DFT results

cubic CoAl3 [Pm-3m, No. 221], +1.2% strain applied along the [111] axis by PBEsol => volume 13.4 A^3/atom
rhombohedral MnNiS2 [R-3m, No. 166] by MACE-MPA-0 (machine-learned potential) => volume 14.9 A^3/atom
monoclinic ordered InP0.5As0.5 [Cm, No. 8], ε_biax = +1.6% in the (001) plane by CHGNet 0.3.0 (machine-learned potential) => volume 28.2 A^3/atom
cubic titanium orthosilicate (TiSiO4) [F-43m, No. 216], in the ZrSiO4 lattice by PBEsol => mean nearest-neighbor separation 1.723 angstrom, average distance from the Ti site to its 4 nearest neighbors 1.879 angstrom
orthorhombic vanadium diselenide (VSe2) [Imma, No. 74] by AM05 => average DOS within approximately ±0.2 eV of the Fermi level 0.385 states/eV per atom, DOS spin polarization near EF 96.47 %, highest spin magnetic moment among all atomic sites 1.184 μ_B
cubic MgZr3 [Pm-3m, No. 221] by r2SCAN => volume 22.5 A^3/atom
hexagonal Co4InGe [P-6m2, No. 187] by PET-OMat-S (machine-learned potential) => formation energy 0.16 eV atom⁻¹
rhombohedral Ga7P4As2Sb [R3m, No. 160] by PET-OMAD-S+D3(BJ) (machine-learned potential) => bulk modulus B 74 GPa
cubic BaSnO3 [Pm-3m], started as Amm2 by GW (G0W0@PBE) => computed bandgap energy 2.06 eV; vs measured: band gap 2.99 eV (cubic perovskite, single crystal, 297 K, indirect, optical transmission)
rhombohedral CuScAsCl [R3m, No. 160], in the CuAlAsCl lattice by PBE+D3(BJ) (remark: doubtful) => mean Fermi velocity ⟨vF⟩ 2.893 10⁵ m/s
tetragonal cesium lead iodide (CsPbI3) [I4/mcm, No. 140], +3.6% strain along the [100] axis, no transverse cell relaxation by HSE06@PBE => computed minimum vertical band gap 1.947 eV
arsenic triselenide (As2Se3), isolated sheet, -2.4% uniaxial strain along the shortest lattice vector by LDA => computed bandgap energy 0.84 eV
monoclinic In3GaP3Sb [Pm, No. 6], +1% strain applied along the [010] axis by PBEsol => volume 26.3 A^3/atom
corundum-type titanium(III) oxide [R-3c, No. 167] by LDA+U (remark: doubtful) => average DOS within approximately ±0.2 eV of the Fermi level 0.189 states/eV per atom
trigonal Al4TeSe2S [P3m1, No. 156] by HSE06 => computed bandgap energy 1.23 eV
ε-iron, +3% strain along the [11-20] axis, no transverse cell relaxation by rSCAN (remark: doubtful) => average DOS within approximately ±0.2 eV of the Fermi level 1.251 states/eV per atom, mean Fermi velocity ⟨vF⟩ 3.572 10⁵ m/s
monoclinic PTaBr8 [P2/m, No. 10] by PBE+D3(BJ) (remark: doubtful: the gap is so narrow that the bands may be inverted) => hole effective mass (harmonic mean over directions) 1.184 mₑ
trigonal ordered MoSe1.5Te0.5 [P3m1, No. 156], ε_biax = -1% in the (0001) plane by PBE+D3(BJ) => ε⊥ (normal to the (0001) plane) 0.423 %
cubic Ca2HfZrO6 [Fm-3m, No. 225] by MACE-MPA-0 (machine-learned potential) => volume 14.1 A^3/atom
trigonal Cu3In2AlO6 [P-3m1, No. 164], ε_biax = -0.5% in the (10-10) plane by SevenNet-l3i5 (machine-learned potential) => strain energy per atom 0.559 meV/atom, mean in-plane stress σ∥ (positive = tensile) -1.401 GPa
monoclinic ordered Ge1.5Si1.5N4 [C2, No. 5], -2.4% strain applied along the [001] axis by GLLB-SC => computed minimum vertical band gap 5.032 eV
tetragonal Ba3GeO5 [I4/mcm, No. 140], ε_biax = +1% in the (001) plane by PBE => strain energy per atom 0.847 meV/atom, mean in-plane stress σ∥ (positive = tensile) 0.837 GPa
rhombohedral GaAl6N7 [R3m, No. 160], P = 5 GPa by PBEsol => electron effective mass 0.38 mₑ
hexagonal Sc2ZnSnO6 [P-6m2, No. 187] by rigid-ion Morse (force field) => volume 12.3 A^3/atom
tetragonal Ga3AsSb2 [I-4m2, No. 119] by PET-OMAD-S (machine-learned potential) => volume 26.5 A^3/atom
CaAl2HfO6 [P4/mmm] by LDA => formation energy -3.46 eV atom⁻¹
monoclinic ordered W0.5Mo0.5Te2 [Pm, No. 6] by PBE => average DOS within approximately ±0.4 eV of the Fermi level 0.329 states/eV per atom
orthorhombic Ba2Sr2MoRuO8 [Amm2, No. 38], ε_biax = +2% in the (001) plane by PBE => maximum distance from Mo to its first-shell neighbors 2.050 angstrom, ε⊥ (normal to the (001) plane) -1.300 %
In3Al5Sb8 [P3m1] by PET-MAD-S 1.6 (machine-learned potential) => lowest q = 0 optical phonon frequency ν_opt (minus sign if imaginary) 20.87 cm^-1
orthorhombic TaMo2 [Fmmm, No. 69], ε_biax = +0.75% in the (001) plane by EAM (force field) => strain energy per atom 2.219 meV/atom, mean in-plane stress σ∥ (positive = tensile) 2.869 GPa
rhombohedral aluminum sulfide (Al2S3) [R-3c, No. 167] by PET-OMat-S (machine-learned potential) => Hill-averaged shear modulus GH 51.16 GPa, E_Hill 130.3 GPa, single-crystal elastic constant C11 172.6 GPa, single-crystal elastic constant C12 63.78 GPa, single-crystal elastic constant C13 54.75 GPa, single-crystal elastic constant C33 172.2 GPa
Al3GaSb4 [P-43m] by PBE => length of lattice vector a 6.228 angstrom, density 4.384 g/cm3, mean nearest-neighbor separation 2.697 angstrom, distance from antimony to the closest atom in its first coordination shell 2.697 angstrom, maximum distance from Sb to its first-shell neighbors 2.697 angstrom